DFT results

When the Siᵢ defect in C (Fd3̄m, No. 227) (uncharged, 2 unpaired e⁻) is calculated with HSE06 (remark: from a small supercell, whose images affect the defect strongly), the distance from Si to C (the nearest C) is 1.67 Å, the stretching force constant between Si and C (the nearest C) is 29.0 eV/Å², the distance from Si to C (the 2nd to 3rd nearest C) is 1.71 Å, the stretching force constant between Si and C (the 2nd to 3rd nearest C) is 30.8 eV/Å², the distance from Si to C (the 4th nearest C) is 1.71 Å and the stretching force constant between Si and C (the 4th nearest C) is 28.9 eV/Å².